DFT results

Within PET-MAD-S 1.6 (machine-learned potential), tetragonal ordered Mg$_{1.5}$Zn$_{0.5}$Ag in #123 is found to have a lowest optical phonon at the zone centre (negative if imaginary) of 80.75 cm⁻¹.
stannite SnHgCu$_2$S$_4$ was studied in r2SCAN, where its lowest optical phonon at the zone centre (negative if imaginary) equals 44.49 cm⁻¹, its mean lattice thermal conductivity at 300 K equals 2.051 W/(m K), its lattice thermal conductivity across the c axis at 300 K equals 2.275 W/(m K) and its mean lattice thermal conductivity at 300 K with a single isotope of each element equals 2.068 W/(m K).
Within r2SCAN, trigonal Zn$_3$Be$_3$Se$_5$Te in #156 is found to have a lowest optical phonon at the zone centre (negative if imaginary) of 34.23 cm⁻¹.
monoclinic HfMoSn$_2$S$_8$ (hafnium molybdenum tin sulfide) in #12 ((010) in-plane biaxial strain of +1.5%) was studied in PET-OMat-S (machine-learned potential), where its lowest optical phonon at the zone centre (negative if imaginary) equals -41.88 cm⁻¹.
chalcopyrite MgGeAs$_2$ (pressurized to 2 GPa) was studied in r2SCAN, where its lowest optical phonon at the zone centre (negative if imaginary) equals 72.33 cm⁻¹.
Within HISS, monoclinic Ag$_2$CO$_3$ in #11 is found to have a lowest optical phonon at the zone centre (negative if imaginary) of 19.92 cm⁻¹.
Within PBEsol, galena (PbS) in Fm-3m (+1% uniaxial strain along [110], other dimensions held) is found to have a lowest optical phonon at the zone centre (negative if imaginary) of 47.80 cm⁻¹.
Within LDA, trigonal HgGeS in #156 ((0001) in-plane biaxial strain of +1.2%) (remark: doubtful: it relaxed to a cell whose proportions differ from the given one's by over 8%) is found to have a lowest optical phonon at the zone centre (negative if imaginary) of 31.07 cm⁻¹.